Calculated properties

At the HSE06 on r²SCAN geometries level, an In atom (bonded to 5 O at 2.05 to 2.23 Å) in InGaZnO4 (amorphous, low density, 5.24 g/cm³) (defect-free quenched configuration #3) (remark: such values missed their lab check, which had only other elements; a learned potential made the glass) shows a quadrupole coupling constant C_Q of ¹¹⁵In of -281 MHz.

At the HSE06 on r²SCAN geometries level, an In atom (bonded to 5 O at 2.05 to 2.34 Å) in a-InGaZnO (In:Ga:Zn = 3:1:2) (defect-free quenched configuration #5) (remark: such values missed their lab check, which had only other elements; a learned potential made the glass) shows a quadrupole coupling constant C_Q of ¹¹⁵In of -147 MHz.

At the HSE06 on r²SCAN geometries level, an In atom (bonded to 6 O; to 5 O without the defect; 2.89 Å from the defect) at interstitial H (charge -1; as H on metal; nearest metals In at 1.9 Å, In at 1.9 Å, In at 2.9 Å, Zn at 3.3 Å and Ga at 3.4 Å) in a-InGaZnO (In:Ga:Zn = 2:1:1) (remark: such values missed their lab check, which had only other elements; a learned potential made the glass; usually not the lowest form at this charge) shows a quadrupole coupling constant C_Q of ¹¹⁵In of 279 MHz.

According to r²SCAN, an In atom (bonded to 5 O; 2.57 Å from the defect) at interstitial H (charge +1; as a hydroxyl; nearest metals In at 2.6 Å, In at 2.7 Å, Zn at 2.9 Å, In at 3.2 Å and In at 3.3 Å) in amorphous In-Ga-Zn oxide (In:Ga:Zn = 4:2:3) (remark: such values missed their lab check, which had only other elements; a learned potential made the glass) has a quadrupole coupling constant C_Q of ¹¹⁵In of 93 MHz and a quadrupolar asymmetry parameter ηQ of 0.50.

According to LAK on r²SCAN geometries, an In atom (bonded to 5 O; 2.76 Å from the defect) at interstitial H (charge -1; as a hydroxyl; nearest metals Ga at 2.5 Å, Ga at 2.7 Å, In at 2.8 Å, In at 3.0 Å and Ga at 3.2 Å) in a-InGaZnO (In:Ga:Zn = 2:3:1) (remark: such values missed their lab check, which had only other elements; a learned potential made the glass; it may ionize in a larger cell; metals trap two of the electrons, and in HSE06 such forms are almost never as stable as charge +1; the sign means little, as η is near 1) has a quadrupole coupling constant C_Q of ¹¹⁵In of -93 MHz.

At the r²SCAN level, an In atom (bonded to 6 O; 2.84 Å from the defect) at interstitial H (charge -1; as a hydroxyl; nearest metals Zn at 2.5 Å, In at 2.8 Å, In at 2.8 Å, Ga at 3.0 Å and Ga at 3.1 Å) in a-InGaZnO (In:Ga:Zn = 4:1:1) (remark: such values missed their lab check, which had only other elements; a learned potential made the glass; it may ionize in a larger cell; metals trap two of the electrons, and in HSE06 such forms are almost never as stable as charge +1) shows a quadrupole coupling constant C_Q of ¹¹⁵In of 278 MHz and a quadrupolar asymmetry parameter ηQ of 0.72.

According to r²SCAN, an In atom (neighbours O at 2.03, 2.11, 2.18, 2.22 and 2.31 Å; nearest metal In at 3.00 Å; 2.0 Å from the defect) at an O vacancy (charge +2; the missing O was bonded to 2 In and 2 Zn; nearest metals In at 2.0 Å, Zn at 2.4 Å, In at 2.5 Å, Zn at 3.2 Å and Zn at 3.3 Å) in a-InGaZnO (In:Ga:Zn = 1:1:2) (remark: such values missed their lab check, which had only other elements; a learned potential made the glass; includes a lasting rearrangement of the glass) has a quadrupole coupling constant C_Q of ¹¹⁵In of -331 MHz and a quadrupolar asymmetry parameter ηQ of 0.54.

At the r²SCAN level, an In atom (bonded to 6 O; 3.76 Å from the defect) at interstitial H (charge -1; as H on metal; nearest metals In at 1.8 Å, In at 2.2 Å, Ga at 2.3 Å, In at 2.6 Å and Ga at 3.5 Å) in amorphous In-Ga oxide (In:Ga = 2:1) (remark: such values missed their lab check, which had only other elements; a learned potential made the glass; usually not the lowest form at this charge) shows a quadrupole coupling constant C_Q of ¹¹⁵In of 279 MHz and a quadrupolar asymmetry parameter ηQ of 0.41.

At the LAK on r²SCAN geometries level, an In atom (bonded to 6 O at 2.09 to 2.47 Å) in amorphous In-Ga-Zn oxide (In:Ga:Zn = 1:2:1) (defect-free, quenched sample 3) (remark: such values missed their lab check, which had only other elements; a learned potential made the glass; the sign means little, as η is near 1) shows a quadrupole coupling constant C_Q of ¹¹⁵In of -118 MHz.

At the HSE06 on r²SCAN geometries level, an In atom (bonded to 5 O at 2.05 to 2.59 Å) in amorphous indium-zinc oxide (1:1 In:Zn) (defect-free quenched configuration #2) (remark: such values missed their lab check, which had only other elements; a learned potential made the glass) shows a quadrupole coupling constant C_Q of ¹¹⁵In of -217 MHz.

At the r²SCAN level, an In atom (bonded to 4 O and 1 H; to 5 O without the defect; 1.89 Å from the defect) at an O vacancy holding one H (charge +1; as H on metal; the missing O was bonded to 1 In, 1 Ga and 1 Zn; nearest metals Ga at 1.8 Å, In at 2.0 Å, Zn at 2.8 Å, In at 3.4 Å and Zn at 3.7 Å) in a-InGaZnO (In:Ga:Zn = 5:1:6) (remark: such values missed their lab check, which had only other elements; a learned potential made the glass) shows a quadrupole coupling constant C_Q of ¹¹⁵In of -247 MHz and a quadrupolar asymmetry parameter ηQ of 0.54.

At the r²SCAN level, an In atom (bonded to 6 O at 2.07 to 2.42 Å) in amorphous In2O3 (a-In2O3) (defect-free quenched configuration #4) (remark: such values missed their lab check, which had only other elements; a learned potential made the glass) shows a quadrupole coupling constant C_Q of ¹¹⁵In of 138 MHz and a quadrupolar asymmetry parameter ηQ of 0.84.

At the HSE06 on r²SCAN geometries level, an In atom (bonded to 6 O; 3.21 Å from the defect) at interstitial H (charge +1; as a hydroxyl; nearest metals In at 2.4 Å, Zn at 2.5 Å, In at 2.6 Å, Zn at 2.9 Å and In at 3.2 Å) in amorphous indium-zinc oxide (5:1 In:Zn) (remark: such values missed their lab check, which had only other elements; a learned potential made the glass) shows a quadrupole coupling constant C_Q of ¹¹⁵In of -335 MHz.

According to LAK on r²SCAN geometries, an In atom (bonded to 5 O; 3.26 Å from the defect) at interstitial H (charge -1; as H on metal; nearest metals Zn at 1.7 Å, Zn at 1.7 Å, Zn at 2.5 Å, Zn at 2.7 Å and Zn at 2.8 Å) in amorphous indium-zinc oxide (1:3 In:Zn) (remark: such values missed their lab check, which had only other elements; a learned potential made the glass; usually not the lowest form at this charge) has a quadrupole coupling constant C_Q of ¹¹⁵In of -261 MHz.

At the r²SCAN level, an In atom (neighbours O at 2.10, 2.14, 2.18, 2.30 and 2.50 Å; H at 1.83 Å; nearest metal In at 3.17 Å; 1.83 Å from the defect) at an O vacancy holding two H (charge +2; as one H on metal and a hydroxyl; the missing O was bonded to 4 In; nearest metals In at 2.1 Å, In at 2.2 Å, In at 2.7 Å, In at 3.1 Å and In at 3.5 Å) in amorphous indium-zinc oxide (2:1 In:Zn) (remark: such values missed their lab check, which had only other elements; a learned potential made the glass) shows a quadrupole coupling constant C_Q of ¹¹⁵In of 358 MHz and a quadrupolar asymmetry parameter ηQ of 0.22.

At the HSE06 on r²SCAN geometries level, an In atom (bonded to 5 O and 1 H; to 5 O without the defect; 1.90 Å from the defect) at interstitial H (charge -1; as H on metal; nearest metals In at 1.8 Å, In at 1.9 Å, Ga at 2.7 Å, Ga at 3.2 Å and In at 3.4 Å) in amorphous In-Ga-Zn oxide (In:Ga:Zn = 2:2:1) (remark: such values missed their lab check, which had only other elements; a learned potential made the glass; usually not the lowest form at this charge) shows a quadrupole coupling constant C_Q of ¹¹⁵In of 202 MHz.